Computed values

1. 4H-silicon carbide, complex of F at the C position and interstitial N, 4H polytype, charge +1, spin 1/2, on the hexagonal site of C, about Cs symmetry, nucleus: Si with 4 C at 1.88 Å, 4.26 Å from the atom with the most spin: DD-PBE0 on HSE06 geometries (remark: a lower, rearranged state exists) site spin magnetisation (Voronoi-cell integration) 0.018 electrons
2. monoclinic hafnia (space group P21/c), interstitial C, charge +3, spin 1/2, about C1 symmetry, nucleus: Hf with 7 O at 2.03 to 2.23 Å and 1 C at 2.62 Å, 2.62 Å from the atom with the most spin: DD-PBE0 on HSE06 geometries (remark: this charge is never the stable one) site spin magnetisation (Voronoi-cell integration) 0.006 electrons
3. diamond cubic Si (space group Fd-3m), Ge on Si's site next to interstitial N, charge 0, spin 1/2, about Cs symmetry, nucleus: Si with 1 N at 1.76 Å, 2 Si at 2.33 Å and 1 Ge at 2.49 Å, 3.0 Å from the atom with the most spin: PBEsol on HSE06 geometries site spin magnetisation (Voronoi-cell integration) 0.016 electrons
4. β-silicon nitride, complex of a Si-on-N antisite and the N vacancy, charge -1, spin 1/2, on the N site with 3 Si at a mean 1.74 Å and the N site with 3 Si at a mean 1.74 Å, about C1 symmetry, nucleus: Si with 3 Si at 2.17 to 2.21 Å, part of the defect, 2.54 Å from the atom with the most spin: r2SCAN on HSE06 geometries (remark: this charge is never the stable one) site spin magnetisation (Voronoi-cell integration) 0.088 electrons
5. alpha-quartz SiO2 (space group P3221), Re on Si's site, charge -1, spin 2, about C2 symmetry, nucleus: Si with 4 O at 1.58 to 1.63 Å, 3.18 Å from the atom with the most spin, mean of 2 alike: r2SCAN on HSE06 geometries (remark: the ground state is unsure) site spin magnetisation (Voronoi-cell integration) 0.011 electrons
6. wurtzite zinc(II) oxide, complex of Cu at the Zn position and N at the O position, charge 0, spin 1, about C1 symmetry, nucleus: Cu with 1 N at 1.82 Å and 3 O at 1.98 to 2.02 Å, part of the defect and with the most spin: HSE06 site spin magnetisation (Voronoi-cell integration) 0.784 electrons, net s-electron spin within the atom's projector augmented-wave sphere 0.008 electrons, p-orbital spin population in the atom's PAW sphere 0.016 electrons, d-orbital spin population in the atom's PAW sphere 0.742 electrons
7. Si2N2O (space group Cmc21), O on N's site next to a vacancy of N, charge -1, spin 1/2, about C1 symmetry, nucleus: Si with 1 O at 1.64 Å and 3 N at 1.69 to 1.75 Å, 3.31 Å from the atom with the most spin: HSE06 site spin magnetisation (Voronoi-cell integration) 0.021 electrons, net s-electron spin within the atom's projector augmented-wave sphere 0.006 electrons, p-orbital spin population in the atom's PAW sphere 0.008 electrons, d-orbital spin population in the atom's PAW sphere 0.002 electrons